* 4H-Ag: GAM average DOS within approximately ±0.4 eV of the Fermi level 0.279 states/eV per atom
* AgCa8CuPd6 (space group Fmm2, #42): SOGGA average DOS within approximately ±0.4 eV of the Fermi level 0.378 states/eV per atom
* AuGaLa6 (space group C2/m, #12), zinc substitutional on gold, 1 of 4 replaced: r2SCAN meta-GGA average DOS within approximately ±0.4 eV of the Fermi level 0.960 states/eV per atom
* VRh6Al (space group P4/mmm), Ni substituting for Rh (site 2 of 2), 1 in 24: r2SCAN meta-GGA average DOS within approximately ±0.4 eV of the Fermi level 0.777 states/eV per atom